First-principles data

rhombohedral K2NaYCl6 in R-3, no. 148, +1.5% biaxial strain in the (0001) plane by SevenNet-0 (machine-learned potential) => volume per atom 30.7 A^3/atom
monoclinic C7H8N4S in P21, no. 4, at 2 GPa by TM => calculated electronic band gap 2.48 eV
YTi2S4I in P4/mmm, -2% biaxial strain in the (001) plane by PBEsol => calculated electronic band gap 0.00 eV
rhombohedral TlInF6 in R-3, no. 148, on the lattice of BiInF6 by LDA => calculated direct band gap 2.489 eV
rhombohedral Ni5Sn in R32, no. 155, no spin by TM (remark: doubtful: it includes the strain energy of another functional's geometry) => energy with respect to the ferromagnetically initialized state 0.46 meV per Ni atom
tetragonal Zn4O3Te in I-42m, no. 121 by PBEsol => ΔHf -1.03 eV per atom
RuAl4Ni5 in P3m1 by PBEsol => mass density 6.640 g/cc, ⟨dNN⟩ 2.481 Å, unit-cell edge length a 2.671 Å, c 20.34 Å, mean distance d_avg of the 12 nearest atoms from the Al site 2.680 Å
tetragonal USbBi in P4/nmm, no. 129, +2.4% biaxial strain in the (100) plane by PBEsol => c 8.852 Å, mass density 11.34 g/cc, ⟨dNN⟩ 3.101 Å, smallest first-neighbour distance of bismuth 3.070 Å, largest Bi–ligand distance in the first coordination shell 3.867 Å, perpendicular strain ε⊥ along the (100) normal -2.594 %
tetragonal BeCP2 in I-42d, no. 122 by HSE06 => calculated direct band gap 1.678 eV
orthorhombic ScAgAlSn in Pmmm, no. 47 by HSE06 => polycrystalline transverse sound velocity 2.673 km/s, ΘD (elastic) 328.8 K
rhombohedral yttrium borate in R-3c, no. 167 by SevenNet-l3i5 (machine-learned potential) => Voigt–Reuss–Hill shear modulus 53.59 GPa, Hill-averaged Young's modulus 142.1 GPa, elastic constant C11 245.6 GPa, elastic constant C12 113.2 GPa, elastic constant C13 97.81 GPa, elastic constant C33 156.3 GPa
rhombohedral Ti2CoNiSi2 in R3m, no. 160, +2% biaxial strain in the (0001) plane by HSE06 => calculated electronic band gap 0.00 eV
CaMgSb in I4/mmm, -1% uniaxial strain along [001] by r2SCAN => volume per atom 26.6 A^3/atom
tetragonal Ba4Sb2S in I4/mmm, no. 139 by r2SCAN+SOC => volume per atom 43.9 A^3/atom
tetragonal In3PBi2 in P4/mmm, no. 123 by r2SCAN => mass density 8.380 g/cc, ⟨dNN⟩ 3.159 Å, unit-cell edge length a 3.555 Å, c 12.44 Å, mean distance d_avg of the 13 nearest atoms from the Bi site 3.514 Å
Au5Zn3 in P4/mmm, at 10 GPa by HISS => volume per atom 15.2 A^3/atom
GaSc3N3As in P3m1 by SevenNet-l3i5 (machine-learned potential) (remark: doubtful: it relaxed to a cell whose proportions differ from the given one's by over 8%) => bulk modulus B0 111 GPa
ScTa3B4 in Pmm2 by RPA@r2SCAN => ΔHf -0.75 eV per atom
pyrite-type SiN2, -1.2% biaxial strain in the (001) plane by SCAN+rVV10 (remark: doubtful) => hole conductivity effective mass (directional harmonic mean) 0.708 m0
trigonal Ga3AlSe3S in P3m1, no. 156, -1.5% biaxial strain in the (0001) plane by rSCAN => calculated electronic band gap 1.65 eV
Ga2SnSi3O11 in P1 by rev-vdW-DF2 => electron band mass 0.58 m0
MnGa2Al6 in P-62m by PBEsol => elastic constant C44 33.52 GPa, Poisson's ratio (Hill) 0.291, vL (polycrystal) 6.015 km/s, polycrystalline transverse sound velocity 3.268 km/s, ΘD (elastic) 434.2 K
trigonal Sn3Bi2Se6 in P-31m, no. 162 by HSE06 (remark: doubtful: the cell's symmetry or starting geometry may have kept it from a lower structure) => DOS within ~0.4 eV of EF 0.079 states/eV per atom
carbon dioxide-I by LDA (remark: doubtful) => hole conductivity effective mass (directional harmonic mean) 3.510 m0
rhombohedral CaZrN2 in R-3m, no. 166 by evGW0@r2SCAN => calculated electronic band gap 1.26 eV
tetragonal V4NO in I41md, no. 109, on the lattice of Ti4NO by HSE06 => DOS within ~0.4 eV of EF 0.604 states/eV per atom
perovskite LaNiO3 in R-3c, no. 167, -1.2% uniaxial strain along [1-100] by r2SCAN+SOC (remark: doubtful: the cells may differ in a second way, such as a distortion that only some of them made, so their differences needn't come from the stated change) => strain energy -0.007 meV per atom, axial stress under uniaxial loading (tensile positive) -0.038 GPa
Nb6W5Ni in Immm by SevenNet-0 (machine-learned potential) => bulk modulus B0 240 GPa
HfTiZr4In4 in P4/m by HISS => magnetic moment 0.45 μB per atom
trigonal Hf4ZrSe8Te2 in P3m1, no. 156 by vdW-DF-cx => DOS within ~0.4 eV of EF 0.203 states/eV per atom
Hf3SiO in Cmcm by MACE-MPA-0 (machine-learned potential) (remark: without LO-TO splitting) => top zone-centre optical mode 362 1/cm
monoclinic BaMgAg2Au3 in C2, no. 5 by HSE12s => volume per atom 21.9 A^3/atom